Computed values

Calculations on ZnCAs<sub>2</sub> (space group R-3m, rhombohedral) with PET-MAD-S 1.6 (machine-learned potential) (remark: without LO-TO splitting) yield an ω<sub>max</sub>(Γ) of 1163 1/cm.
With r2SCAN, we obtain for Pb<sub>3</sub>Zn<sub>2</sub>S<sub>2</sub>Se<sub>3</sub> (space group R3m, rhombohedral) (lattice fixed to that of Pb<sub>3</sub>Sn<sub>2</sub>S<sub>2</sub>Se<sub>3</sub>) (remark: without LO-TO splitting) an ω<sub>max</sub>(Γ) of 226 1/cm.
With PBEsol, we obtain for ordered BaGa<sub>0.5</sub>Al<sub>0.5</sub> (space group R3m, rhombohedral) (remark: without LO-TO splitting) an ω<sub>max</sub>(Γ) of 297 1/cm.
Calculations on Au<sub>4</sub>GeBi<sub>2</sub>S (space group I-42m, tetragonal) (lattice fixed to that of In<sub>4</sub>GeBi<sub>2</sub>S) with PBEsol (remark: without LO-TO splitting) yield an ω<sub>max</sub>(Γ) of 158 1/cm.